Calculations on a slab model of the orthorhombic Pca21 Hf0.5Zr0.5O2 (101) surface (free-standing, 4 cation layers) (polar axis along c, alternating Hf and Zr planes, clean surfaces) with LDA on r2SCAN+rVV10 geometries (remark: not checked against measurements; it may have no barrier to the lower form; only metastable) yield an E_vac at the face with positive polarisation charge referenced to E_vac at the face with negative polarisation charge of -0.87 eV. Calculations on a slab model of the orthorhombic Pca21 HfO2 (001) surface (free-standing, 6 cation layers) (polar axis [001], (1×2) surface cell of 52 Å² with 1 × (F⁻ adsorbed on the P+ surface, F substituted for O on the P− surface)) with LDA on r2SCAN+rVV10 geometries (remark: not checked against measurements) yield an E_vac at the face with positive polarisation charge referenced to E_vac at the face with negative polarisation charge of 0.39 eV.